DFT results

monoclinic P4PdZn (Pc) by PBE (remark: doubtful: it includes the strain energy of another functional's geometry) → ΔH_f -0.22 eV atom⁻¹
MgSn2O3, sheet by LDA (remark: doubtful: it includes the strain energy of another functional's geometry) → ΔH_f -1.83 eV atom⁻¹
cubic niobium(IV) carbide by WC → ΔH_f -0.64 eV atom⁻¹ [experiment: formation enthalpy = -138 kJ/mol (298 K)]
trigonal HfS2Se2Zr (P3m1) by LDA (remark: doubtful: it includes the strain energy of another functional's geometry) → ΔH_f -1.52 eV atom⁻¹
Pt4SiGe3 (Pm) by PBE → ΔH_f -0.51 eV atom⁻¹
monoclinic FeNaO6Sn2 (C2/c) by optB88-vdW (remark: not the ground state; doubtful: it includes the strain energy of another functional's geometry) → ΔH_f -1.59 eV atom⁻¹
Mg4S2TeSe (P-4m2) by PBEsol → ΔH_f -1.18 eV atom⁻¹
monoclinic GeRhV (P2_1/m) by PBE → ΔH_f -0.41 eV atom⁻¹
Cr2CN (R-3m), spins ferromagnetic by AM05 (remark: doubtful: it includes the strain energy of another functional's geometry) → ΔH_f -0.26 eV atom⁻¹
tetragonal CuO2Sn (P4mm) by LDA → ΔH_f -1.09 eV atom⁻¹
kagome FeSn (P6/mmm) by LDA (remark: not the ground state) → ΔH_f 0.04 eV atom⁻¹
tetragonal Ba2HfO6Zr (P4/mmm), initial space group P4mm by PBE → ΔH_f -3.34 eV atom⁻¹
orthorhombic AuInO (Cmme) by PBE (remark: doubtful: it includes the strain energy of another functional's geometry) → ΔH_f -0.27 eV atom⁻¹
trigonal Re4S3Se2Te3 (P3m1) by PBE+D3(BJ) → ΔH_f -0.08 eV atom⁻¹
rhombohedral SSn2Te3 (R-3m) by PBEsol → ΔH_f -0.15 eV atom⁻¹
trigonal AlAsInSb (P3m1) by SCAN (remark: doubtful: it includes the strain energy of another functional's geometry) → ΔH_f -0.28 eV atom⁻¹